Computed values

tetragonal Fe₉Pt₂Ni (No. 123), neutral antisite iron on the nickel sublattice, vs. pure elements, 48 atoms/cell
functional: PET-OMat-S (machine-learned potential)
E_form: 0.29 eV

Rh2Ni2AsP (P4mm), neutral Rh-on-As antisite, 24-atom cell, from the pure elements
functional: AM05
remark: doubtful: it includes the strain energy of another functional's geometry
E_form: 3.93 eV

tetragonal La₂Au₃ZnGa₄ (No. 115), neutral lanthanum vacancy, vs. pure elements, 30 atoms/cell
functional: GGA-PBEsol
E_form: 4.21 eV

rhombohedral LaRh₆Se₈ (No. 148), neutral carbon in an interstitial position, vs. pure elements, 30 atoms/cell
functional: MACE-MPA-0 (machine-learned potential)
E_form: 2.39 eV